DFT results

At the r²SCAN + dilute-defect thermodynamics level, interstitial aluminum (Al_i) in intermetallic Al3Li (Pm-3m, #221) (Al-Al dumbbell on Al's site, oriented about ⟨001⟩) (remark: not checked against measurements) shows an apparent defect formation energy at 300 °C, stoichiometric composition of 2.49 eV, an effective formation energy at 300 °C with 0.2 at.% excess Al of 2.46 eV and an effective formation energy at 300 °C with 0.2 at.% excess Li of 2.51 eV.
At the DFT-PBEsol level, Ti3AuH3 (titanium gold hydride) (Pm-3n, #223) (r2SCAN structure) shows a vF (Fermi-surface average) of 3.48 ×10⁵ m/s.
According to rev-vdW-DF2, the decomposition of adsorbed cyclo[C(CH2CH3)CH2CH2CH2CH] to adsorbed cyclo[C(CH2CH3)CH2CH2CHCH] and adsorbed H on Si-terminated IrSi(011) (cell axes b < a < c) (remark: not checked against measurements) has a ΔrE for separately adsorbed species of -0.28 eV.
At the HISS level, nitrogen incorporated in place of oxygen in an amorphous oxide of In, Ga and Zn in the atomic ratio 3:2:1 (at an O site originally bonded to Zn at 2.01 Å, In at 2.04 Å, In at 2.10 Å, Fermi level at the conduction band minimum, against ½N2 and ½O2) (remark: a learned potential made the glass; not checked against measurements, and a related check on crystals missed; one site in one model) shows an E_form, charge state +1 of 5.77 eV and an E_form, charge state -1 of 3.34 eV.
According to r²SCAN+rVV10, tetragonal (P42/nmc) Hf0.5Zr0.5O2 with Al on 6.25% of the cation sites and compensating vacancies on 1.56% of the O sites (clamped to the polar phase's (001) plane at -1% biaxial strain, in its own lowest orientation, one quasi-random Hf15Zr15Al2O63 cell) (remark: not checked against measurements) has a mean high-frequency relative permittivity of 4.80.
At the RPBE//r²SCAN+rVV10 level, the reaction Ge (adatom) + In (top layer) → Ge (top layer) + In (adatom) (an adatom's exchange into the top layer) on clean InN(10-10) (1.61 nm² cell) (remark: not checked against measurements) shows a reaction energy (ΔE_rxn) of -1.12 eV.
According to DFT-r2SCAN, the Σ37 (610)[001] symmetric tilt grain boundary in fcc Cu (remark: this method missed its lab check) has a grain-boundary energy, γGB of 0.888 J/m² and a grain boundary excess volume per unit area of 0.18 Å.
According to HISS, amorphous quaternary In-W-Zn-O oxide, In:W:Zn = 3:1:2 by atom count (remark: a learned potential made the glass; not checked against measurements; larger cells give narrower gaps) has a theoretical band gap with tail states of 3.80 eV.
According to DFT-r2SCAN, an O atom (bonded to 1 In, 1 Ga and 1 Zn; 2.80 Å from the defect) at interstitial H (charge -1; as H on metal; nearest metals Zn at 1.7 Å, In at 1.9 Å, Ga at 2.9 Å, In at 3.1 Å and Ga at 3.5 Å) in InGaZnO4 quenched into the amorphous state at 270 K ps⁻¹ (remark: not checked against measurements; a learned potential made the glass; usually not the lowest form at this charge; includes a lasting rearrangement of the glass; without the cell's charged background, about 0.2 eV higher per unit of positive charge; with the core hole its sign may differ) has an O 1s binding energy shift in the initial-state approximation, relative to the O mean in the pristine film of -0.70 eV and an O 1s binding energy shift in the initial-state approximation, relative to the same atom without the defect of -0.09 eV.
According to ωB97M-V/SMD//B3LYP-D4 with no outer waters, the aqueous conversion of [Fe(C6H4O2)(H2O)4] (octahedral, quintet, ligand bound by 2 phenolic O) to [Fe(C6H5O2)(OH)(H2O)2] (trigonal bipyramidal, quintet, ligand bound by 1 phenolic O and 1 phenolic OH, protonated at coordinated phenolic O) (balanced by liquid water; ligand, in any protonation state: catecholate) (remark: not checked against measurements) has a standard ΔG at 25 °C of 5.4 kJ/mol.
At the optB88-vdW on rev-vdW-DF2 geometries level, an ordered monolayer of the thiol C6H6S (R-SH → RS* + ½ H2, R = phenyl) on clean Ta(110) single-crystal surface (5.21 molecules per nm², 2 per cell) (remark: not checked against measurements; noisy by about 0.05 eV) shows a bare-substrate work function of 4.99 eV.
According to DFT-HSE06, Cl interstitial in amorphous Ga-Zn-O (Ga:Zn = 2:1) (at a site where it rests at charge -1 as a chloride ion, with Cl bonded to Zn at 2.32 Å, Zn at 2.73 Å, Fermi level at the conduction band minimum, against ½Cl2) (remark: a learned potential made the glass; not checked against measurements; one site in one model) has an E_form, charge state -1 of -1.50 eV.
According to PBE0-D3(BJ)//ωB97X-D3(BJ), the gas-phase dissociative electron attachment e⁻ + C2F4 → C2F3 + F⁻ (parent molecule: tetrafluoroethylene) (remark: not checked against measurements) has a thermodynamic threshold (T = 0 K) of 2.13 eV.
At the RPBE//rev-vdW-DF2 level, the reaction Si(CH3)3(N(C(CH3)(NCH3))(CH3))* → Si(CH3)2(N(C(CH3)(NCH3))(CH3))* + CH3* on Ir(111) (remark: the reactant is unbound in this method, so this means little) shows a reaction barrier measured from the adsorbed reactant of 0.98 eV.
According to PBE0-D3(BJ)//ωB97X-D3(BJ), the gas-phase addition pathway from MoO2Br2 + SiH4 to Mo(SiH3O)(OH)Br2 (remark: not checked against measurements) has an enthalpy change from reactants to products at 298 K of -79.9 kJ/mol.
According to LDA + Kubo-Greenwood on PBEsol geometries, randomly placed interstitial N atoms in Co (P63/mmc) (3.1 per 100 lattice sites, begun with parallel moments, atoms at rest, averaged over directions) (remark: not checked against measurements) has a residual electrical resistivity of the up-spin subband alone (initial moments taken as spin up) of 44 μΩ cm and a spin-down residual resistivity (spin antiparallel to the initial moments) of 48 μΩ cm.
According to r²SCAN+rVV10, the reaction O-H* + WF6 → O-WF5* + HF at a full inhibitor layer of acetic acid (bound by AcOH + OH* → C2H3O2* + H2O; 3.4 per nm²), less one molecule per cell, on a-SiO2 (4.1 OH/nm²) (1.45 nm² cell) (remark: one patch of a glass that a learned potential made; the slab has a lower form) has a reacting H-F distance at the transition state of 1.07 Å, a reacting W-O distance at the transition state of 2.03 Å, a reacting O-H distance at the transition state of 1.32 Å and a reacting W-F distance at the transition state of 2.17 Å.
At the CCSD(T)//ωB97X-D3(BJ) level, the gas-phase reaction HfCl4 + Si(NH2)(OSiH3)3 → Hf(NH2)Cl3 + SiCl(OSiH3)3 (second reactant: a molecular model of an amino group on oxide; surface modeled: silicon oxynitride) (remark: not checked against measurements; the pair has a much lower bound form, so the molecule may stay on the site instead) shows an enthalpy change from reactants to products at 298 K of 45.6 kJ/mol.
According to rev-vdW-DF2, F adatom on a bare Ru(10-10) slab (coverage 1.09 per nm²) has a length of the shortest adsorbate-to-surface F-Ru bond of 2.12 Å.
According to ωB97M-V//ωB97X-D3(BJ), the electron-induced cleavage of a free SiCl3(NH2) molecule into neutral SiCl3, the NH2⁺ fragment ion and 2 outgoing electrons (remark: not checked against measurements) has a thermodynamic threshold (T = 0 K) of 15.85 eV.
At the r²SCAN-D4//PBE0-D3(BJ) level, the gas-phase reaction SiH2Cl2 + NH3 → SiHCl2(NH2) + H2 shows a reaction enthalpy change, ΔH_rxn (298 K) of -62.7 kJ/mol.
At the r²SCAN+rVV10 level, a free-standing (101) film of 4 cation layers cut from rutile (P42/mnm) GeO2 (bare) (remark: not checked against measurements) shows an out-of-plane distance between metal-ion layers 1 and 2, numbered from each free surface and averaged over the two of 2.399 Å and an out-of-plane distance between metal-ion layers 2 and 3, numbered from each free surface and averaged over the two of 2.427 Å.
At the r²SCAN-D4//ωB97X-D3(BJ) level, the gas-phase dissociative ionization e⁻ + SiCl2(OMe) → SiCl(OMe)⁺ + Cl + 2 e⁻ (remark: not checked against measurements) shows a thermodynamic threshold (T = 0 K) of 11.84 eV.
According to r²SCAN+rVV10, HF on the (001) face of fluorinated monoclinic ZrO2 with 7.5 bridging F/nm² (coverage 0.93 per nm², reacted: split into F (on Zr) and H (on O), 1 F-H bond opened) has an E_ads,nl (nonlocal dispersion part of the adsorption energy) of -0.11 eV.